Y2ReB6 (space group Pbam) / r²SCAN / elastic constant C11: 477 GPa / elastic constant C12: 66.3 GPa / elastic constant C13: 104 GPa / elastic constant C22: 472 GPa / elastic constant C23: 101 GPa / elastic constant C33: 417 GPa
monoclinic W2Ru3Ir3 (space group Pm) / r²SCAN / elastic constant C44: 197 GPa / elastic constant C55: 219 GPa / elastic constant C66: 196 GPa / elastic constant C15: 2.3 GPa / elastic constant C25: 3.2 GPa / elastic constant C35: -6.4 GPa
orthorhombic Y2IrPdIn4 (space group Amm2) / r²SCAN / elastic constant C11: 116 GPa / elastic constant C12: 96.4 GPa / elastic constant C13: 70.3 GPa / elastic constant C22: 144 GPa / elastic constant C23: 73.1 GPa / elastic constant C33: 142 GPa
trigonal Ti4Al2CO (space group P-3m1) / r²SCAN / elastic constant C11: 299 GPa / elastic constant C12: 64.7 GPa / elastic constant C13: 96.4 GPa / elastic constant C33: 281 GPa / elastic constant C44: 117 GPa / elastic constant C14: 10.5 GPa
CaMg6VO8 (space group P4/mmm) / r2SCAN+U / elastic constant C11: 308 GPa / elastic constant C12: 78.6 GPa / elastic constant C13: 83.9 GPa / elastic constant C33: 317 GPa / elastic constant C44: 121 GPa / elastic constant C66: 124 GPa
orthorhombic TiFeSn (space group Pnma) / r²SCAN / elastic constant C44: 60.5 GPa / elastic constant C55: 65.2 GPa / elastic constant C66: 60.4 GPa
rhombohedral Sc8C3OS3 (space group R-3m) / r²SCAN / elastic constant C11: 255 GPa / elastic constant C12: 66.5 GPa / elastic constant C13: 66.4 GPa / elastic constant C33: 223 GPa / elastic constant C44: 99.1 GPa / elastic constant C14: -16.1 GPa
orthorhombic MoRh2Pd (space group Pmmn) / r²SCAN / elastic constant C11: 482 GPa / elastic constant C12: 176 GPa / elastic constant C13: 192 GPa / elastic constant C22: 428 GPa / elastic constant C23: 191 GPa / elastic constant C33: 421 GPa
Pd3Ag3Au2 (space group Immm) / r²SCAN / elastic constant C11: 177 GPa / elastic constant C12: 123 GPa / elastic constant C13: 133 GPa / elastic constant C22: 177 GPa / elastic constant C23: 125 GPa / elastic constant C33: 175 GPa
monoclinic Sc4Co2Sn5 (space group P2/m) / r²SCAN / elastic constant C46: 1.9 GPa
monoclinic RbScGeSe3 (space group P21/m) / r2SCAN+rVV10 / elastic constant C46: 5.5 GPa
tetragonal BaPt3P (space group P4/nmm) / r²SCAN / elastic constant C11: 187 GPa / elastic constant C12: 80.6 GPa / elastic constant C13: 106 GPa / elastic constant C33: 206 GPa / elastic constant C44: 53.1 GPa / elastic constant C66: 42.5 GPa
monoclinic Cu8Ge3 (space group C2/m) / r²SCAN / elastic constant C11: 215 GPa / elastic constant C12: 113 GPa / elastic constant C13: 103 GPa / elastic constant C22: 185 GPa / elastic constant C23: 111 GPa / elastic constant C33: 178 GPa
hexagonal ScOsGe (space group P-62m) / r²SCAN / elastic constant C11: 335 GPa / elastic constant C12: 114 GPa / elastic constant C13: 137 GPa / elastic constant C33: 205 GPa / elastic constant C44: 133 GPa
monoclinic Pd3Au2Sn2 (space group C2/m) / r²SCAN / elastic constant C44: 6.2 GPa / elastic constant C55: 20.3 GPa / elastic constant C66: 36.3 GPa / elastic constant C15: -12.4 GPa / elastic constant C25: 2.4 GPa / elastic constant C35: 23.0 GPa
FeCr2Se4 (space group C2/m) / r²SCAN / elastic constant C44: 36.0 GPa / elastic constant C55: 33.7 GPa / elastic constant C66: 44.7 GPa / elastic constant C15: -7.1 GPa / elastic constant C25: -5.4 GPa / elastic constant C35: -3.2 GPa